Computed values

polar o-phase HfO<sub>2</sub> with Zr replacing 25% of the cations plane by plane, in adjacent cation planes normal to its a axis, Hf<sub>24</sub>Zr<sub>8</sub>O<sub>64</sub> cell at its equilibrium lattice parameters
functional: r2SCAN+rVV10
V per cation: 33.29 Å3
average anion off-centering along the polar direction, relative to the fluorite sites: 0.288 angstrom

tetragonal ZrO<sub>2</sub>:Y,Ta (P42/nmc, 6.25% Y and 6.25% Ta relative to all cations), on a (001) polar-phase template at 0% epitaxial strain, in its own energetically favored orientation, one Zr<sub>28</sub>Y<sub>2</sub>Ta<sub>2</sub>O<sub>64</sub> quasirandom configuration
functional: r2SCAN+rVV10
V per cation: 34.01 Å3
σ<sub>in</sub>-plane, mean (+ tensile, − compressive): 0.6 GPa

tetragonal (P42/nmc) ZrO2 with uncompensated vacancies on 3.12% of the O sites, clamped to the polar phase's (001) plane at -2% biaxial strain, in its own lowest orientation, Zr32O62 cell
functional: r2SCAN+rVV10
V per cation: 32.76 Å3
σ<sub>in</sub>-plane, mean (+ tensile, − compressive): -6.8 GPa

polar orthorhombic (Pca21) HfO<sub>2</sub> with Ce on 6.25% of the cation sites, on a (111) polar-phase template at 0% epitaxial strain, in its own energetically favored orientation, one Hf<sub>30</sub>Ce<sub>2</sub>O<sub>64</sub> quasirandom configuration
functional: r2SCAN+rVV10
V per cation: 33.64 Å3
σ<sub>in</sub>-plane, mean (+ tensile, − compressive): 0.3 GPa

cubic zinc-blende GaN with 25% of the cations substituted by Sb, cell and ions relaxed to zero stress, single Ga<sub>36</sub>Sb<sub>12</sub>N<sub>48</sub> SQS cell
functional: r2SCAN+rVV10
V per cation: 25.25 Å3

layered hexagonal (held flat) GaN with Gd on 50% of the cation sites, stress-free, one quasi-random Ga24Gd24N48 cell
functional: r2SCAN+rVV10
V per cation: 29.13 Å3
c/a: 1.340

nonpolar orthorhombic Pbcn polymorph of HfO<sub>2</sub>, pinned to the (101) surface mesh of the polar phase at +1% biaxial strain, own lowest-energy film orientation
functional: r2SCAN+rVV10
V per cation: 35.83 Å3
σ<sub>in</sub>-plane, mean (+ tensile, − compressive): 3.4 GPa

Er-substituted polar orthorhombic HfO<sub>2</sub> with Er on 12.5% of cation sites and 3.12% of the O sites vacant to compensate it, unstressed, a single quasi-random Hf<sub>28</sub>Er<sub>4</sub>O<sub>62</sub> supercell, uniform P reversal in which polar and spacer layers trade places
functional: r2SCAN+rVV10
remark: 4f levels left out
transition-state volume per cation: 33.79 Å3
calculated band gap (at the transition state): 4.4 eV